Simulation summary

La$_2$AsSe [Pmmn], neutral La-site vacancy (next to 2 As and 4 Se), 32-atom cell, from the pure elements; r2SCAN meta-GGA (remark: doubtful); defect formation energy 3.1 eV
NbW3Se4Te4 [P3m1], neutral Te vacancy (site 3 of 4), 36-atom cell, from the pure elements; BEEF-vdW (remark: doubtful: it includes the strain energy of another functional's geometry); defect formation energy 1.6 eV
SnGa$_4$Sb$_2$Se [I$\bar{4}$2m]; HSE06 hybrid DFT; lattice constant a 6.068 Å; lattice constant c 12.17 Å
IrIn2 [I4/mcm]; DFT-LDA; density of states within about 0.2 eV of the Fermi level 0.486 states/eV per atom
AlGaP$_2$ [P3m1], neutral P-site vacancy (site 7 of 8), 48-atom cell, from the pure elements; r2SCAN meta-GGA; defect formation energy 4.5 eV
InPt$_5$ [Cmmm]; PET-OMAD-S (machine-learned potential); volume 16 Å³ per atom
Al$_6$GaP$_7$ [R3], neutral Al-site vacancy (site 2 of 2), 28-atom cell; r2SCAN0; calculated gap between filled and empty levels 1.818 eV; net spin moment of the cell 3 μB; largest spin moment on one atom 0.316 μB
GaOs$_4$ [I4/m]; optPBE-vdW; energy of formation 0.2 eV per atom
SrSiAs2 [I-42d], (110) surface, 7.5 Å film; HSE06 hybrid DFT; calculated band gap 1.9 eV
AlGa$_2$InP$_4$ [P3m1], (11$\bar{2}$0)-oriented surface, 3.9 Å film; r2SCAN meta-GGA; surface energy 0.6 J/m²
Nb4Pd3Pt9 [Cm]; r2SCAN meta-GGA; energy of formation -0.7 eV per atom
Au7Ag2In2 [C2/m], (110) surface, 18.6 Å film; BLYP; calculated band gap 0.0 eV